{"formula": "HfCrP", "sg": "P-62m", "case": "(10-10) surface, 11.4 Å film", "xc": "PBEsol+DMFT", "largest lasting moment of a d shell in the paramagnet [μB]": 2.328, "largest instantaneous moment of a d shell [μB]": 2.918}
{"formula": "AgPt2S4", "sg": "I41/amd", "case": "Br_S defect, on 1 of 16 sublattice sites", "xc": "rev-vdW-DF2", "density of states within about 0.4 eV of the Fermi level [states/eV per atom]": 0.427}
{"formula": "TaTiSi", "sg": "I4/mmm", "xc": "SG4", "density of states within about 0.4 eV of the Fermi level [states/eV per atom]": 0.589}
{"formula": "Zr2Hf3C4N", "sg": "R-3m", "xc": "MGGAC", "density of states within about 0.4 eV of the Fermi level [states/eV per atom]": 0.151}
{"formula": "PtNi3Rh4Ge4", "sg": "P-43m", "xc": "PET-OMat-S (machine-learned potential)", "transverse speed of sound in a polycrystal [km/s]": 2.354, "elastic Debye temperature [K]": 318.1}
{"formula": "C14 Co2Nb", "sg": "P63/mmc", "xc": "DFT (r2SCAN)", "density of states within about 0.4 eV of the Fermi level [states/eV per atom]": 1.141, "spin polarisation near the Fermi level [%]": -20.32, "largest spin moment on one atom [μB]": 1.807}
{"formula": "Mg2Pb", "sg": "Fm-3m", "case": "Au substituting for Mg, 1 in 16", "xc": "DFT (r2SCAN)", "density of states within about 0.4 eV of the Fermi level [states/eV per atom]": 0.157}
{"formula": "manganese tungstate", "sg": "Cmcm", "case": "neutral Mn_i defect, 36-atom supercell", "xc": "DFT (r2SCAN)", "remark": "not the ground state", "net spin moment of the cell [μB]": 33, "largest spin moment on one atom [μB]": 4.303}
{"formula": "Au4Mg4Ba3", "sg": "Immm", "case": "neutral v_Au defect (next to 3 Ba and 6 Mg), 33-atom supercell", "xc": "HSEsol", "density of states within about 0.4 eV of the Fermi level [states/eV per atom]": 0.501}
{"formula": "Zn2AuPt3", "sg": "P4/mmm", "case": "(110) slab, film 6.0 angstroms in thickness", "xc": "DFT (PBEsol)", "surface energy [J/m2]": 1.75}
{"formula": "cesium plutonyl chloride", "sg": "C2/m", "case": "(001) slab, film 5.9 angstroms in thickness", "xc": "LDA+U", "net moment [μB/atom]": 0.22}
{"formula": "FeScLa2O6", "sg": "P-1", "xc": "DFT (PBEsol)", "remark": "not the ground state", "largest spin moment on one atom [μB]": 3.885}
{"formula": "PdFe15", "sg": "Pm-3m", "case": "neutral v_Fe defect (site 4 of 4), 32-atom host supercell, Fe-rich regime", "xc": "DFT (r2SCAN)", "defect formation energy [eV]": 2.00}
{"formula": "SrAg2Al2", "sg": "P4/nmm", "case": "(110) surface, 6.6 Å film", "xc": "HSE12s", "remark": "doubtful: it includes the strain energy of another functional's geometry", "surface energy [J/m2]": 0.84}
{"formula": "RhAgCo6Ir4", "sg": "Fmm2", "xc": "GAM", "remark": "doubtful: it includes the strain energy of another functional's geometry", "energy of formation [eV/atom]": 0.20}
{"formula": "SnHgSr", "sg": "Cmc21", "case": "neutral v_Hg defect, 24-atom cell, chemical potentials of the pure elements", "xc": "DFT (r2SCAN)", "defect formation energy [eV]": 1.12}
{"formula": "Ga2AlB5N8", "sg": "R3m", "xc": "hybrid DFT (HSE06)", "calculated widest gap near the Fermi level [eV]": 3.383, "calculated gap between filled and empty levels [eV]": 3.383}
{"formula": "In9Sc2Ca", "sg": "P4/mmm", "case": "neutral Sc_i defect, 24-atom supercell", "xc": "DFT (r2SCAN)", "largest shift of a host atom [Å]": 0.825}
{"formula": "CaMg4Rh", "sg": "Pmma", "xc": "rMS-RPBEl", "density of states within about 0.4 eV of the Fermi level [states/eV per atom]": 0.522}
{"formula": "MgLa2Zn4Si3", "sg": "P-4m2", "xc": "hybrid DFT (HSE06)", "density of states within about 0.4 eV of the Fermi level [states/eV per atom]": 0.247, "shear modulus (Hill average) [GPa]": 54.01, "Young's modulus (Hill average) [GPa]": 131.8, "elastic constant C11 [GPa]": 143.9, "elastic constant C12 [GPa]": 39.40, "elastic constant C13 [GPa]": 51.58}
{"formula": "SnNi2O4", "sg": "Fd-3m", "xc": "DFT (r2SCAN)", "volume [Å³/atom]": 11.1}
{"formula": "MgSn7O8", "sg": "Amm2", "xc": "DFT-LDA", "hole mass (harmonic mean over directions) [m_e]": 2.215}
{"formula": "NaPd3Si2", "sg": "Imm2", "case": "neutral Si vacancy (site 1 of 2), 36-atom cell, from the pure elements", "xc": "hybrid DFT (HSE06)", "remark": "doubtful: it includes the strain energy of another functional's geometry", "defect formation energy [eV]": 2.15}
{"formula": "TiTa3C4", "sg": "I4/mmm", "case": "(100) slab, film 11.0 angstroms in thickness", "xc": "DFT-LDA", "density of states within about 0.2 eV of the Fermi level [states/eV per atom]": 0.419}
{"formula": "Zn3BeTeS3", "sg": "R3m", "xc": "DFT (r2SCAN)", "volume [Å³/atom]": 20.1}
{"formula": "La18Ir3CoNi2", "sg": "P-1", "xc": "DFT (PBEsol)", "density [g/cm³]": 6.903, "mean distance to the nearest neighbour [Å]": 2.777, "lattice constant a [Å]": 7.622, "lattice constant b [Å]": 10.21, "lattice constant c [Å]": 11.76, "mean distance from Co to its 6 nearest neighbours [Å]": 2.734}
{"formula": "Zn5MgTe6", "sg": "P3m1", "case": "As_Te defect (site 5 of 6), on 1 of 18 sublattice sites", "xc": "hybrid DFT (HSE06)", "calculated gap between filled and empty levels [eV]": 0.000}
{"formula": "Ga6N2PAs3", "sg": "P1", "case": "neutral O interstitial, 24-atom cell, from the pure elements", "xc": "hybrid DFT (HSE06)", "remark": "doubtful: it includes the strain energy of another functional's geometry", "defect formation energy [eV]": -1.45}
{"formula": "RhBa2", "sg": "P42/mnm", "xc": "DFT (r2SCAN)", "lattice constant a [Å]": 7.249, "lattice constant c [Å]": 4.665}
{"formula": "Rh6LaGe4", "sg": "P-6m2", "case": "Si_Ge defect (9-fold site), with 12.5% silicon", "xc": "hybrid DFT (HSE06)", "density of states within about 0.4 eV of the Fermi level [states/eV per atom]": 0.273}
{"formula": "lanthanum stannate", "sg": "Fd-3m", "case": "Ca_La defect, on 1 of 8 sublattice sites", "xc": "DFT (r2SCAN)", "lattice constant a [Å]": 10.71, "mean distance from the doped site to its 8 nearest neighbours [Å]": 2.558, "change in volume per atom [%]": -0.618}
{"formula": "AlAg2Ba", "sg": "R-3m", "case": "(10-10) slab, film 7.9 angstroms in thickness", "xc": "DFT (r2SCAN)", "surface energy [J/m2]": 0.88}